DFT results

formula	symmetry	system	theory	remark	result	experiment
In3GaP4	Cm	-1.5% equibiaxial strain in (001)	r2SCAN meta-GGA	-	hole conductivity effective mass (directional harmonic mean) 0.217 m_e	-
Ga5InN6	P2/m	on the lattice of Sc5InN6	r2SCAN meta-GGA	doubtful	hole conductivity effective mass (directional harmonic mean) 0.730 m_e	-
Ga2AlBN4	Cm	at 3 GPa	vdW-DF-cx	doubtful	hole conductivity effective mass (directional harmonic mean) 0.800 m_e	-
Ge5SiN8	R-3m	under uniaxial strain of -1.2% in the [1-100] direction	DFT (PBEsol)	doubtful	hole conductivity effective mass (directional harmonic mean) 0.760 m_e	-
SrAgPO4	Cmcm	-	DFT (PBEsol)	-	hole conductivity effective mass (directional harmonic mean) 1.462 m_e	-
ZrSi2O6	C222	+1.2% equibiaxial strain in (001)	DFT-LDA	doubtful	hole conductivity effective mass (directional harmonic mean) 1.823 m_e	-
aluminum antimonide (AlSb)	-	+3% equibiaxial strain in (001)	DFT (PBE)	-	hole conductivity effective mass (directional harmonic mean) 0.131 m_e; strain energy 12.76 meV per atom; half-trace of the in-plane stress tensor (compression negative) 2.155 GPa	unstrained AlSb (F-43m): hole mass = 0.39 m_e
Ga2TeSe	P-6m2	-	r2SCAN+rVV10	-	hole conductivity effective mass (directional harmonic mean) 0.160 m_e	-